DFT results

DD-PBE0 on HSE06 geometries predicts that a rhenium interstitial defect (Re(i)) in diamond cubic Si (Fd-3m) (charge 0, spin 1/2, about D2 symmetry, nucleus: Si with 4 Si at 2.32 to 2.39 Å and 1 Re at 2.45 Å, 2.45 Å from the atom with the most spin, mean of 4 alike) (remark: sensitive to the k-mesh; the isotropic part lacks core polarization) has an isotropic ²⁹Si hyperfine coupling a of -6.32 MHz and an axial ²⁹Si hyperfine coupling b (A∥ = a + 2b) of -9.03 MHz.

DD-PBE0 on HSE06 geometries predicts that a pair made of a vacant silicon site and an oxygen atom occupying a carbon lattice site (Va(Si)–O(C)) in 4H-SiC (4H polytype, charge +1, spin 3/2, on the hexagonal site of C and the quasi-cubic site of Si, about Cs symmetry, nucleus: Si with 4 C at 1.83 to 1.89 Å, 1.83 Å from the atom with the most spin, mean of 2 alike) (remark: a state with opposed spins is lower; not HSE06's ground state; the isotropic part lacks core polarization) has an isotropic ²⁹Si hyperfine coupling a of 10.3 MHz and an axial ²⁹Si hyperfine coupling b (A∥ = a + 2b) of 0.17 MHz.